Simulation summary

According to r²SCAN with HSE06's shift, amorphous Si72La28 oxynitride with 35% N (remark: a learned potential made the glass) has a refractive index at 633 nm of 1.874.
According to r²SCAN with HSE06's shift, N0.4Si0.39H0.21 glass (mass density 2.855 g cm⁻³) (remark: a learned potential made the glass; this method failed a lab check: refractive index) has a refractive index at 633 nm of 2.206.
At the r²SCAN with HSE06's shift level, Si0.63H0.37 glass (mass density 2.067 g cm⁻³) (remark: a learned potential made the glass; this method failed a lab check: refractive index) shows a refractive index at 633 nm of 3.544.
According to r²SCAN with HSE06's shift, ZnO-WO3-GeO2-MgO glass (20 mol% WO3, 8 mol% GeO2 and 5 mol% MgO, balance ZnO) (remark: a learned potential made the glass) has a refractive index at 633 nm of 1.933.
At the r²SCAN with HSE06's shift level, SiO2-B2O3-TiO2 glass (19.8 mol% B2O3 and 10.8 mol% TiO2, balance SiO2) (remark: a learned potential made the glass) shows a refractive index at 633 nm of 1.517.
At the r²SCAN with HSE06's shift level, ZnO-WO3-In2O3-SiO2 glass (21.2 mol% WO3, 9.5 mol% SiO2 and 5.8 mol% In2O3, balance ZnO) (remark: a learned potential made the glass) shows a refractive index at 633 nm of 1.929.
According to r²SCAN with HSE06's shift, La2O3-doped SiO2 glass (21.2 mol% La2O3) (remark: a learned potential made the glass) has a refractive index at 633 nm of 1.712.
According to r²SCAN with HSE06's shift, Si0.49H0.33N0.18 glass (mass density 2.027 g cm⁻³) (remark: a learned potential made the glass; this method failed a lab check: refractive index) has a refractive index at 633 nm of 2.877.
At the r²SCAN with HSE06's shift level, WO3/In2O3-doped ZnO glass (19 mol% WO3 and 5.8 mol% In2O3) (remark: a learned potential made the glass) shows a refractive index at 633 nm of 2.042.
At the r²SCAN with HSE06's shift level, Ga2O3-doped ZnO glass (21.2 mol% Ga2O3) (remark: a learned potential made the glass) shows a refractive index at 633 nm of 1.989.
According to r²SCAN with HSE06's shift, ZnO-Ga2O3 glass (25 mol% Ga2O3, balance ZnO) (remark: a learned potential made the glass) has a refractive index at 633 nm of 1.962.
According to r²SCAN with HSE06's shift, H0.37C0.28Si0.2N0.15 glass (mass density 2.577 g cm⁻³) (remark: a learned potential made the glass; this method failed a lab check: refractive index) has a refractive index at 633 nm of 2.212.
According to r²SCAN with HSE06's shift, ZnO-GeO2 glass (28 mol% GeO2, balance ZnO) (remark: a learned potential made the glass) has a refractive index at 633 nm of 1.919.
According to r²SCAN with HSE06's shift, B0.44N0.41H0.08C0.07 glass (mass density 2.928 g cm⁻³) (remark: a learned potential made the glass; this method failed a lab check: refractive index) has a refractive index at 633 nm of 2.226.
At the r²SCAN with HSE06's shift level, amorphous H40N30B20Si10 at 2.261 g/cm³ (remark: a learned potential made the glass; this method failed a lab check: refractive index) shows a refractive index at 633 nm of 2.036.
According to r²SCAN with HSE06's shift, ZrO2-Bi2O3-Nb2O5 glass (23.3 mol% Bi2O3 and 10 mol% Nb2O5, balance ZrO2) (remark: a learned potential made the glass) has a refractive index at 633 nm of 2.297.